LAK on r2SCAN geometries run on low-density a-InGaZnO4 (ρ = 5.24 g/cm³), O atom (bonded to 3 In and 1 Ga; 2.85 Å from the defect) at an O vacancy holding two H (charge 0; as two H on metals; the missing O was bonded to 2 Ga and 1 Zn; nearest metals Ga at 1.9 Å, Zn at 2.1 Å, Ga at 2.2 Å, In at 3.4 Å and Ga at 3.7 Å) (remark: such values missed their lab check; a learned potential made the glass; the sign means little, as η is near 1) finished: ¹⁷O NMR quadrupolar coupling parameter C_Q = -1.93 MHz